Computed values

According to HISS, a Ge_2Si≡Ge• centre near the interface of SiO2 on relaxed Si0.25Ge0.75(001) (0.5 Å into the Si0.25Ge0.75 from interface 2, total charge -1, reaction: Ge-H + H in a bond of the channel → bare Ge + H2) (remark: one path at one site in one model; the bonds that change differ from those named; the products have a lower arrangement; the same calculation in HSE06 missed its lab check) has an energy of the final state relative to the neutral dangling bond alone, H2 in the gas and an electron at the conduction edge of Si0.25Ge0.75 of 0.00 eV.